Calculated properties

Within RPBE//r2SCAN+rVV10, the etch reaction CoCl2(s) + 2 HCOOH(g) → Co(HCOO)2(g) + 2 HCl(g) of bulk CoCl2 (space group R-3m) (remark: only r2SCAN+rVV10 has a lab check's verdict; its electronic state is in doubt) is found to have an overall reaction energy per atom removed of 1.49 eV.
Within ωB97M-V//r2SCAN+rVV10, the reaction Zn* + 2 F* + 2 NH3(g) → Zn vacancy + ZnF2(NH3)2(g) at a top Zn atom (originally bonded to 4 F and 1 O) on fluorinated wurtzite ZnO(10-10), with 11.9 F per nm² (1.34 nm² cell) (remark: not checked against measurements; the surface is metastable, as it has a lower form) is found to have an overall reaction energy per atom removed of 0.94 eV.
Within RPBE//r2SCAN+rVV10, the reaction Al* + 3 F* + Sn(acac)2(g) → Al vacancy + AlF2(acac)(g) + SnF(acac)(g) at a top Al atom (originally bonded to 5 F) on non-crystalline AlF₃ (1.39 nm² cell) (remark: r2SCAN+rVV10 missed its lab check on which materials etch; one site of one small amorphous model) is found to have an overall reaction energy per atom removed of 0.97 eV.
Within r2SCAN+rVV10, the reaction Al* + 3 F* + 3 Zn(C2H5)2(g) → Al vacancy + Al(C2H5)3(g) + 3 ZnF(C2H5)(g) at a top Al atom (originally bonded to 2 O and 2 F) on non-crystalline Al₂O₃ with 7.2 F atoms per square nanometre (1.11 nm² cell) (remark: this method missed its lab check on which materials etch; one patch of a glass that a learned potential made; the surface is metastable, as it has a lower form) is found to have an overall reaction energy per atom removed of 5.63 eV.
The reaction Mg* + 2 Cl* + N2H4(g) → Mg vacancy + MgCl2(N2H4)(g) at a top Mg atom (originally bonded to 5 Cl) on MgCl₂(101̄4) surface (1.56 nm² cell) was studied in rev-vdW-DF2//r2SCAN+rVV10 (remark: not checked against measurements), where its overall reaction energy per atom removed equals 1.80 eV.
The reaction Hf* + 4 F* + 2 Si(CH3)3(OCH3)(g) → Hf vacancy + HfF2(OCH3)2(g) + 2 SiF(CH3)3(g) at a top Hf atom (originally bonded to 6 F) on HfF₄(100) surface (1.52 nm² cell) was studied in rev-vdW-DF2//r2SCAN+rVV10 (remark: r2SCAN+rVV10 missed its lab check on which materials etch), where its overall reaction energy per atom removed equals 2.44 eV.
The reaction La* + 3 F* + HBr(g) → La vacancy + LaF2Br(g) + HF(g) at a top La atom (originally bonded to 9 F) on LaF3(0001) (1.33 nm² cell) was studied in r2SCAN+rVV10 (remark: this method missed its lab check on which materials etch), where its overall reaction energy per atom removed equals 6.22 eV.
Within RPBE//r2SCAN+rVV10, the etch reaction InF3(s) + 2 H(Me2amd)(g) → InF(Me2amd)2(g) + 2 HF(g) (Me2amd = N,N'-dimethylacetamidinate) of bulk InF3 (space group R-3c) (remark: only r2SCAN+rVV10 has a lab check's verdict) is found to have an overall reaction energy per atom removed of 1.61 eV.